First-principles data

[GGA-PBEsol] NiO [R-3m]: elastic constant C44 = 103.7 GPa, largest spin moment on one atom = 1.263 μB, Poisson's ratio (Hill average) = 0.346, longitudinal speed of sound in a polycrystal = 6.790 km/s, transverse speed of sound in a polycrystal = 3.296 km/s, elastic Debye temperature = 535.2 K [measured: ordered moment 2 μB (rhombohedral, for Ni, neutron diffraction), Poisson's ratio 0.278 (trigonal, single crystal, 296 K, Hill average from single-crystal constants, ultrasonic pulse), longitudinal speed of sound 6.58 km/s (trigonal, single crystal, 296 K, Hill average from single-crystal constants, ultrasonic pulse), transverse speed of sound 3.651 km/s (trigonal, single crystal, 296 K, Hill average from single-crystal constants, ultrasonic pulse), Debye temperature 579.2 K (trigonal, single crystal, 296 K, from elastic constants, ultrasonic pulse)]
[PET-OMat-S (machine-learned potential)] CuRu₃ [P6̄m2]: volume = 13.5 Å³/atom